At the DFT (r2SCAN) level, monoclinic ordered PtNi3Ge0.5Si3.5 in No. 6 shows a volume of 12.9 Å³/atom.
According to DFT-PBEsol, cubic Th-Ni compound ThNi2 in No. 227 (using the ThIr2 cell parameters) has a largest spin moment on one atom of 0.000 μB, a Poisson's ratio (Hill average) of 0.364, a longitudinal speed of sound in a polycrystal of 2.911 km/s, a transverse speed of sound in a polycrystal of 1.347 km/s and an elastic Debye temperature of 171.1 K.
At the DFT (r2SCAN) level, Ruddlesden-Popper Sr2SnO4 in I4/mmm (+1% biaxial strain in the (001) plane) shows a strain normal to the (001) plane of -0.626 %.
At the PBE+D3(BJ) level, rhombohedral GaS (gallium monosulfide) in No. 166 (-3% [1-100] uniaxial strain) shows an energy relative to the unstrained cell of 6.287 meV/atom and a uniaxial stress, positive in tension of -2.954 GPa.